Computed values

At the optB88-vdW//rev-vdW-DF2 level, cyclo[C(CH2CH3)(SiI2)CHCHCHCH]* + * → cyclo[C(CH2CH3)(SiI)CHCHCHCH]* + I* on CoSi2(110) (Co/Si-terminated) (remark: not checked against measurements) shows a Δ_rE for separately adsorbed species of -0.37 eV.
At the r²SCAN + T-matrix and Boltzmann transport level, an interstitial Fe atom in wurtzite GaN (charge +1, 3 unpaired electrons, no free-carrier scattering, averaged over directions) (remark: this method missed its lab check on dopants that give free carriers; the defect's scattering is probably a little low; leaves out scattering by the defect's spin or reorientation) shows a defect concentration for a 10% reduction in lattice thermal conductivity at room temperature of 4.8e+18 cm^-3 and a defect concentration for a 50% reduction in lattice thermal conductivity at room temperature of 6.7e+19 cm^-3.
At the r2SCAN meta-GGA level, W at the Cu(111)/TiN(111) coincidence interface with Ti-terminated TiN (substituting for Cu 1.1 Å from the interface plane, one solute atom per 0.66 nm², matched at 4:3 surface cells, rotated by 30°, TiN strained by -2.4% and -2.4%) (remark: not checked against measurements; an idealized interface, with no sites tried inside the TiN) shows a segregation energy relative to a substitutional site in bulk Cu (negative = favorable segregation) of -0.71 eV.
At the r²SCAN+rVV10//rev-vdW-DF2 level, the reaction Cu(acac)2(g) + 3/2 [AlCl3]2(g) + 5/2 H2(g) → CuAl(s) + 2 Al(acac)Cl2(g) + 5 HCl(g) (acac: acetylacetonate) (remark: this method missed its lab check, putting depositions too far uphill) shows an electronic energy change of the reaction, ΔE of 1.10 eV, a Δ_rG at 200 °C, p_i = 1 bar for every gas of -0.28 eV, a Δ_rG at 300 °C, p_i = 1 bar for every gas of -0.57 eV and a Δ_rG at 400 °C, p_i = 1 bar for every gas of -0.85 eV.
At the HSE06 on r²SCAN geometries level, interstitial W in amorphous GeSe (charge +2, Fermi level at mid-gap, mean over cells' lowest sites) (remark: not checked against measurements; a learned potential made the glass; charge or spin leaves the guest in some cells; an electronic state is unsure) shows a solution energy relative to a free W atom of -6.02 eV.
At the PBEsol on HSE06 geometries level, a Si dangling bond (backed by two O and one Si) with added F (charge 0; 1.6 Å into the amorphous SiO2 from the interface; nearest its centre are F at 0.8 Å, Si at 0.8 Å and O at 2.0 Å) in a stack of SiO2 on Si(111) (remark: atoms' shifts narrowly missed their lab check; one small model of the interface) shows a defect-induced initial-state O 1s core-level shift for one atom 3.5 Å from the defect center of 0.04 eV, a defect-induced initial-state O 1s core-level shift for one atom 3.6 Å from the defect center of 0.05 eV, a defect-induced O 1s XPS binding energy shift in the initial-state approximation, averaged over 2 atoms located 3.7 Å from the center of the defect of 0.00 eV, a defect-induced initial-state Si 2p core-level shift for one atom 3.8 Å from the defect center of 0.06 eV, a defect-induced initial-state Si 2p core-level shift for one atom 3.9 Å from the defect center of 0.07 eV and a defect-induced initial-state Si 2p core-level shift for one atom 4.1 Å from the defect center of 0.02 eV.
At the HSE06-D3(BJ)//r²SCAN+rVV10 with a ωB97M-V cluster correction level, the etch step (*N)2(*NH)SiF + HF(g) → (*N)2SiF2···*NH2 (HF adding across the Si-N back bond (to *NH); biaxially strained by -2%) on (0001)-oriented β-Si3N4 covered by NH2 and NH species at respective areal densities of 6.0 and 6.0 per nm² (1.44 nm² cell) (remark: not checked against measurements) shows an adsorption energy ΔE_ads of the unreacted species (more negative = more strongly bound) of -0.73 eV.
According to r²SCAN+rVV10, the reaction O-H* + GaMe2(OiPr) → O-GaMe(OiPr)* + CH4 (first ligand exchange) on hydroxylated β-Ga2O3(010), with 5.8 terminal OH and 5.8 bridging OH per nm² (1.37 nm² cell) (remark: other bonds change too) has a ΔE_ZPE of the intrinsic activation barrier (adsorbed state → TS) of -0.13 eV and a zero-point vibrational energy (ZPVE) correction to the TS energy, relative to the separated reactants of -0.07 eV.
According to LAK ΔSCF on r²SCAN geometries, a Ga atom (neighbours O at 1.80, 1.89 and 1.90 Å; H at 1.60 Å; nearest metal Zn at 3.05 Å; 1.6 Å from the defect) at an O vacancy holding one H (charge -1; as H on metal; the missing O was bonded to 3 In and 1 Ga; nearest metals In at 2.0 Å, Ga at 2.1 Å, In at 2.2 Å, In at 2.2 Å and Zn at 3.3 Å) in amorphous 3:1:2 indium-gallium-zinc oxide (remark: not checked against measurements; a learned potential made the glass; it may ionize in a larger cell; metals trap two of the electrons, and in HSE06 such forms are almost never as stable as charge +1; without the cell's charged background, about 0.2 eV higher per unit of positive charge) has a XPS chemical shift ΔE_b of the Ga 2p level relative to its mean in the defect-free film of -0.15 eV.
According to DFT (PBEsol), the band of the symmetric Si-O stretch of O bonded to two Si (mixed with the symmetric Si-C stretch of CH3 bonded to Si; one mode per cell) at the reacting site after the step O-H* + SiMe3(NMe2) → O-SiMe3* + HNMe2 on Si(100)-(2×1) with coadsorbed OH and H (one pair per dimer, all OH along one edge of the dimer row) (1.2 nm² cell) (remark: the product may have lower forms) has a harmonic vibrational frequency of 537 1/cm.
At the r2SCAN meta-GGA level, an ordered alloy formed by replacing 1 out of every 16 Ru atoms with Mn in Ru (P6_3/mmc) (neutral Ru15Mn cell of symmetry P-6m2, in tension along [0001], other stresses relaxed) shows a deformation energy ΔE at 1% strain in tension of 2.1 meV per atom, a deformation energy ΔE at 2.5% strain in tension of 13.0 meV per atom, a deformation energy ΔE at 5% strain in tension of 50.1 meV per atom, a deformation energy ΔE at 7.5% strain in tension of 106.7 meV per atom, a deformation energy ΔE at 8.8% strain in tension of 140.1 meV per atom and a deformation energy ΔE at 10% strain in tension of 175.2 meV per atom.
According to transition-state theory on PBEsol with r²SCAN+rVV10's prefactor, a single Cu adatom at an A step (with a square microfacet) of Re(0001) (remark: the same calculation in r2SCAN+rVV10 missed its lab check on barriers) has a step-down hop rate per path at 25 °C of 610000 s⁻¹, a step-down hop rate per path at 100 °C of 1.3e+07 s⁻¹, a step-down hop rate per path at 250 °C of 4.2e+08 s⁻¹ and a step-down hop rate per path at 400 °C of 2.9e+09 s⁻¹.